reaction Ru(dmbd)* → Ru* + dmbd* on Ru(10-15), dmbd: 2,3-dimethylbutadiene by rev-vdW-DF2 (remark: this method puts whole depositions too far uphill) → reaction energy at infinite separation of the adsorbed species -0.19 eV
elementary step COOH* + * → COH* + O* on Mo(111) by r²SCAN+rVV10//rev-vdW-DF2 (remark: not checked against measurements) → reaction energy at infinite separation of the adsorbed species -0.70 eV